Simulation summary

Formula & System & Theory & Remark & Stable charge q for E$_F$ at the VBM of monoclinic HfO$_2$ [e] & Lowest-formation-energy charge state for E$_F$ at the conduction band edge of m-HfO$_2$ [e] \\
\hline
O vacancy with added N near the interface of monoclinic HfO$_2$(001) on amorphous SiO$_2$ & defect depth 2.5 Å from interface 1, host m-HfO$_2$ & DFT-HSE06 & one site in one model; shallow levels aren't counted; includes a wider rearrangement of the stack; a more oxidized form may be more stable & 5 & -1 \\